Computed values

an adlayer of Cp on Mo(110) (1.12 nm² cell) was studied in optB88-vdW//rev-vdW-DF2 (remark: not checked against measurements), where its adsorbate formation energy averaged over the layer, 0.9 nm⁻², with chemical potentials set by CH4(g) and H2(g) equals 3.63 eV, its adsorbate formation energy averaged over the layer, 1.8 nm⁻², with chemical potentials set by CH4(g) and H2(g) equals 3.63 eV, its adsorbate formation energy averaged over the layer, 2.7 nm⁻², with chemical potentials set by CH4(g) and H2(g) equals 3.71 eV and its adsorbate formation energy averaged over the layer, 3.6 nm⁻², with chemical potentials set by CH4(g) and H2(g) equals 3.77 eV.
Within rev-vdW-DF2, the Cl* adlayer on a tetragonal MoSi2(110) slab (Mo/Si termination) (A = 1.25 nm²) (remark: not checked against measurements) is found to have an adlayer formation energy per adsorbate at 10.4/nm², with gas-phase Cl2 as the reference state of -1.71 eV and an adlayer formation energy per adsorbate at 11.2/nm², with gas-phase Cl2 as the reference state of -1.58 eV.